## 1T-SiTe2 (P-3m1), +2.4% uniaxial strain along [1-100]
HISS results
computed Eg: 0.00 eV

## cesium silver arsenide Cs5AgAs2 (No. 166)
r²SCAN results
reciprocal of the direction-averaged inverse hole effective mass: 0.856 m₀
Voigt–Reuss–Hill shear modulus: 5.78 GPa
aggregate Young's modulus Y (VRH): 15.50 GPa
elastic constant C11: 28.30 GPa
elastic constant C12: 14.62 GPa

## Mn3Fe3Pt2Ni2 intermetallic (No. 99)
r²SCAN results
D(E) averaged from about 0.2 eV below to about 0.2 eV above EF: 0.595 states/eV per atom
spin polarisation in the vicinity of the Fermi level: -24.81 %
largest local spin magnetic moment μ_spin: 3.829 μB

## lanthanum yttrium copper silicide LaYCu4Si4 (No. 65)
PBEsol results
D(E) averaged from about 0.2 eV below to about 0.2 eV above EF: 0.246 states/eV per atom